dissakisite CaLaMgAl2Si3O12(OH) | DFT-r2SCAN | maximum phonon wavenumber: 3318 cm⁻¹ | highest zone-center longitudinal optical phonon frequency: 3318 cm⁻¹ | average phonon frequency: 527 cm⁻¹ | Debye temperature ΘD based on the mean phonon frequency ⟨ω⟩: 1011 K | max. phononic bandgap width: 2169 cm⁻¹ | vibrational zero-point energy: 98.1 meV/atom
dipotassium sodium hexafluoroaluminate (space group Fm-3m, no. 225), electrons in the conduction band | r2SCAN + SOC | thermoelectric power (TEP) at room temperature with doping of 1e+18 per cubic centimetre: -414 μV/K | thermoelectric power (TEP) at room temperature with doping of 1e+19 per cubic centimetre: -222 μV/K | thermoelectric power (TEP) at room temperature with doping of 1e+20 per cubic centimetre: -73 μV/K
Rb4CdBr6 (space group R-3c, no. 167) | r2SCAN+rVV10 (remark: without LO-TO splitting) | ω_max(Γ): 138 cm⁻¹
orthorhombic lithium thiogallate, at 300 K | DFT-r2SCAN | cutoff frequency for 50% of the phonon heat transport: 54 cm⁻¹ | cutoff frequency for 90% of the phonon heat transport: 116 cm⁻¹
BaPdTeO6 (space group P312, no. 149) | DFT-r2SCAN | mean LO phonon frequency ωLO: 42 meV
Na2(H2SeO3)(SeO4)·H2O (space group Cmc21) | DFT-r2SCAN (remark: has imaginary modes; without LO-TO splitting) | ω_max(Γ): 3774 cm⁻¹
YMgCu4 (space group F-43m, no. 216) | DFT-r2SCAN | Drude plasma energy: 4.7 eV | RMS Fermi speed: 0.57 ×10⁶ m/s | D(EF) including both spins: 0.39 per eV per atom | λe-ph: 0.25 | electron-phonon coupling parameter for transport: 0.25 | median phonon energy weighted by α_tr²F(ω)/ω: 16 meV
uranyl chloride (space group Pnma, no. 62) | DFT-r2SCAN | vib. free energy (50 K): 48 meV/atom | vib. free energy (100 K): 44 meV/atom | vib. free energy (200 K): 26 meV/atom | vib. free energy (298 K): -2 meV/atom | vib. free energy (600 K): -125 meV/atom | vib. free energy (1000 K): -346 meV/atom
TlPrMo2O8 (space group P4/nnc, no. 126) | DFT-r2SCAN (remark: without LO-TO splitting) | ω_max(Γ): 937 cm⁻¹
Sr6Te3Se2S (space group C2/m, no. 12) | r2SCAN and r2SCAN+rVV10 | ε∞: 5.05 | ionic part of the relative permittivity: 5.45 | optical refractive index: 2.25 | double refraction: 0.010 | electronic zero-frequency reflectivity R(0): 0.148 | electronic polarizability volume: 54.3 Å³ per formula unit
LiBeBO3 (space group P-1, no. 2), at 600 K | DFT-r2SCAN | third- to second-order force ratio F3/F2 in percent at classical thermal displacements: 19 | 100 × τ_4ph⁻¹/τ_total⁻¹ for heat-carrying modes: 17 | percentage contribution of tunneling to thermal conductivity: 9
GaAl2As3 (space group Cc, no. 9) | DFT-r2SCAN (remark: signs depend on the cell's orientation) | ionic Pockels coefficient r33: -0.74 pm/V | ionic Pockels coefficient r21: -0.52 pm/V | ionic Pockels coefficient r62: -0.52 pm/V | ionic Pockels coefficient r11: 0.53 pm/V | ionic Pockels coefficient r42: 0.37 pm/V | ionic Pockels coefficient r51: 0.37 pm/V
KCeSiS4 (space group P2_1, no. 4) | r2SCAN+rVV10 and HSE06 | highest electromechanical coupling k² in the thickness-shear mode: 5.2 % | largest effective e31 of a substrate-clamped film: 0.36 C m⁻² | largest piezoelectric energy harvesting (PEH) figure of merit: 1.5 GPa
Zn2Ga2O5 (space group R3m, no. 160), at 600 K | DFT-r2SCAN | lattice thermal conductivity κL: 4.9 W m-1 K-1 | isotopically pure lattice thermal conductivity: 5.0 W m-1 K-1 | lattice thermal conductivity at a grain size of 100 nm: 4.0 W m-1 K-1 | thermal diffusivity of the lattice: 1.4 mm²/s | ρc_v: 3.53 MJ/(m³ K) | heat-capacity-weighted mean anharmonic linewidth relative to frequency (%): 6.7
Er(OH)2Cl (space group P2_1/m, no. 11) | DFT-HSE06 | ε∞: 3.23 | optical refractive index: 1.80 | double refraction: 0.065 | electronic zero-frequency reflectivity R(0): 0.081 | electronic polarizability volume: 6.93 Å³ per formula unit
Ba2ZnSbN (space group P2_1/m, no. 11) | r2SCAN+rVV10 | vib. free energy (50 K): 27 meV/atom | vib. free energy (100 K): 21 meV/atom | vib. free energy (200 K): -3 meV/atom | vib. free energy (298 K): -39 meV/atom | vib. free energy (600 K): -192 meV/atom | vib. free energy (1000 K): -453 meV/atom
YAG (YAG) (space group Ia-3d, no. 230) | DFT-r2SCAN | gravimetric heat capacity (T = 300 K): 0.593 J/g·K
Ba3SrGe2 (space group Ibam), electrons | r2SCAN + SOC (remark: The undoped crystal's own electrons and holes change the coefficient by 10 μV/K or more up to 10¹⁸ per cm³ at 300 K, up to 10¹⁹ at 600 K and up to 10²⁰ at 900 K, and the second set's often at heavier doping and lower temperature too. Those values hang on the gap, and on giving electrons and holes the same relaxation time. r2SCAN usually makes a gap too narrow. HSE06 gives these bands a gap of 0.24 eV) | thermoelectric power (TEP) at 600 K with doping of 1e+18 per cubic centimetre: -62 μV/K | thermoelectric power (TEP) at 600 K with doping of 1e+19 per cubic centimetre: -132 μV/K | thermoelectric power (TEP) at 600 K with doping of 1e+20 per cubic centimetre: -92 μV/K | thermoelectric power (TEP) at 600 K with doping of 1e+21 per cubic centimetre: -69 μV/K
FrCaBO3 (space group P2_13, no. 198) | DFT-r2SCAN | rms vibrational amplitude of francium along a single axis at T = 298 K: 0.137 angstrom | rms vibrational amplitude of calcium along a single axis at T = 298 K: 0.100 angstrom | rms vibrational amplitude of boron along a single axis at T = 298 K: 0.105 angstrom | rms vibrational amplitude of oxygen along a single axis at T = 298 K: 0.126 angstrom
FeIn2O4 (space group I4_1/amd, no. 141), at 600 K | r2SCAN+U | median MFP of heat-carrying phonons: 46 nm | v_median of heat-carrying phonons: 3.0 km s⁻¹ | median τph (heat carriers): 13 ps
Cu3Zn(OH)6Cl2 (space group R-3m), at 300 K | DFT-r2SCAN | a-axis lattice thermal conductivity of a single 100 nm grain: 3.5 W m-1 K-1 | lattice thermal conductivity along the b axis within a single 100 nm grain: 3.5 W m-1 K-1 | intragranular κ_lat along the c axis (grain size 100 nm): 4.8 W m-1 K-1
La3FeO6 (space group Cmc21) | r2SCAN+U | mean on-site force constant Φii of La: 195 N/m | mean on-site force constant Φii of Fe: 327 N/m | mean on-site force constant Φii of O: 142 N/m
manganese carbodiimide (space group R-3m, no. 166), at 300 K | DFT-r2SCAN | lattice thermal conductivity (κl) along [100]: 8.4 W m-1 K-1 | κ_lat (b axis): 8.4 W m-1 K-1 | c-axis phonon thermal conductivity kph: 12 W m-1 K-1
TmTl3 (space group Pm-3m, no. 221) | DFT-r2SCAN | mean on-site force constant Φii of Tm: 52 N/m | mean on-site force constant Φii of Tl: 55 N/m